low-density amorphous InGaZnO4 (4.75 g/cm³), O atom (bonded to 1 In and 2 Ga; 2.98 Å from the defect) at an O vacancy holding one H (charge -1; as H on metal; the missing O was bonded to 1 Ga and 2 Zn; nearest metals Ga at 1.8 Å, Zn at 2.3 Å, Zn at 2.7 Å, In at 3.1 Å and Ga at 3.8 Å) / LAK on r2SCAN geometries (remark: such values missed their lab check; a learned potential made the glass; metals trap two of the electrons, and in HSE06 such forms are almost never as stable as charge +1) / quadrupole coupling C_Q of ¹⁷O 4.05 MHz